First-principles data

DFT-r2SCAN gives monoclinic Hf7MgS12 [C2, monoclinic] (spin polarisation off) a formation energy of -1.74 eV/atom.
DFT-r2SCAN predicts that tetragonal Ti2PbSrO6 [I4mm, tetragonal] has a density of 6.56 g/cm³, an energy above competing phases of 8 meV/atom and a cohesive energy of 6.08 eV/atom.